First-principles data

At the DFT-PBEsol level, PbInScCl6 (space group P312, No. 149) (lattice fixed to that of ScInPbBr6) shows a calculated min. direct gap of 3.390 eV. According to DFT-r2SCAN, AlBN2 (space group R3m) (at 1.5 GPa) (remark: doubtful) has a c-axis κ_lat at 300 K of 37.47 W m⁻¹ K⁻¹. According to DFT-HSE06, Cr4NbSc (space group F-43m, No. 216) has a softest optical mode frequency at q = 0 (negative if unstable) of 203.1 cm⁻¹. According to DFT-r2SCAN, Pt2Ti2Sr (space group I4/mmm, No. 139) has a formation enthalpy of -0.85 eV per atom.